Computed values

Calculations on usovite-type Fe$_2$MnCaBa$_2$F$_{14}$ with r2SCAN+U yield a magnetic moment per atom of 0.25 Bohr magnetons per atom.
With DFT (r2SCAN), we obtain for monoclinic GaFeMn$_2$N [No. 12] a logarithmic volume derivative of the magnetic moment of 0.92 and a bulk modulus under hydrostatic loading of 127 GPa.
Calculations on tetragonal Ag$_2$CuMg [No. 119] with DFT (r2SCAN) yield a C$_{abs}$/V of a small sphere in water (400–700 nm) of 29 μm²/μm³ and a C$_{abs}$/V of a small sphere in water (700–1350 nm) of 0.73 μm²/μm³.
Calculations on C17H10Br2O4S [P-1] with r2SCAN+rVV10 yield an electron occupation of the 2p subshell per carbon atom of 2.7, an occupied C 2p band centre relative to the VBM of -4.91 eV, an electron occupation of the 1s subshell per hydrogen atom of 0.7, an occupied H 1s band centre relative to the VBM of -5.99 eV, an electron occupation of the 2p subshell per oxygen atom of 4.5 and an occupied O 2p band centre relative to the VBM of -3.70 eV.
Calculations on tetragonal Ni$_8$Mg [No. 139] with DFT (r2SCAN) yield a real dielectric function ε$_1$(633 nm) of -12 and an imaginary permittivity ε″ at 633 nm of 21.
Calculations on tetragonal Sn$_5$PSe$_4$ [No. 139] with r2SCAN+rVV10 yield an occupied Se 4p band centre relative to E$_F$ of -3.49 eV.
With DFT (r2SCAN), we obtain for monoclinic Ga$_2$Eu$_3$ [No. 15] an interband imaginary permittivity ε″ at 3 eV of 8.2 and an interband imaginary permittivity ε″ at 5 eV of 6.9.
Calculations on monoclinic Cs$_5$S$_2$F [No. 15] with r2SCAN+SOC yield a valence-band spin splitting of 0.00 meV, a VB spin-splitting coefficient α of 0.00 eV Å, a conduction-band spin splitting of 0.00 meV and a spin-splitting coefficient α$_{CB}$ of 0.00 eV Å.